First-principles data

1. ordered HfS₁.₂₅Te₀.₇₅ in Pm, no. 6: HSEsol average DOS within approximately ±0.4 eV of the Fermi level 0.066 states/eV per atom
2. ZrSn3S5Se3 in P3m1, Te substituting for S (site 3 of 5), 1 in 15: DFT-LDA substitutional energy 1.24 eV
3. CaPdCuGa in R3m, no. 160: HSE06 hybrid DFT (remark: doubtful: it includes the strain energy of another functional's geometry) formation energy -0.57 eV atom⁻¹
4. La₂Ir₂Pt₂P₃ in I4̄m2, no. 119: r2SCAN meta-GGA V/N 18.3 Å^3/atom
5. MgSc₃Fe₂ in P4/mmm, no. 123, (110) surface plane, 6.6-Å-thick slab: DFT (PBEsol) average DOS within approximately ±0.2 eV of the Fermi level 1.399 states/eV per atom, spin polarization around the Fermi energy -46.50 %, highest spin magnetic moment among all atomic sites 1.647 μ_B
6. MgAs2 in I4122, Ca substituting for Mg, 1 in 8: DFT (PBEsol) substitutional energy -0.67 eV
7. CaZn₂TeO₆ in R3, no. 146, fluorine incorporated on the oxygen sublattice (site 1 of 2), substitution level 1/24: r²SCAN+rVV10 M_tot per cell 1 μ_B, highest spin magnetic moment among all atomic sites 0.184 μ_B
8. Ga₆P₃AsSb₂ in P3m1, no. 156, neutral gallium vacancy defect (site 4 of 6), periodic cell with 36 atoms: revM11 theoretical largest spacing between adjacent energy levels near the Fermi level 0.536 eV, theoretical electronic gap between occupied and empty levels 0.000 eV, highest spin magnetic moment among all atomic sites 0.253 μ_B
9. MgAg3ZnGa in P21/m, (100) surface, 14.8 Å film: DFT (PBEsol) surface energy per unit area 1.08 J m-2
10. Sc₂RhZn in Fm3̄m, no. 225, (110) surface plane, 4.6-Å-thick slab: HSE06 hybrid DFT theoretical VBM–CBM gap 0.00 eV
11. CaMg3CuSe5 in Imm2: TASK theoretical VBM–CBM gap 0.00 eV
12. ZrMoSi in Pnma, no. 62, (001) surface plane, 12.3-Å-thick slab: r2SCAN meta-GGA average nearest-neighbor distance 2.588 Å, slab thickness between the outermost nuclei 10.71 Å, minimum distance between any two atoms 2.494 Å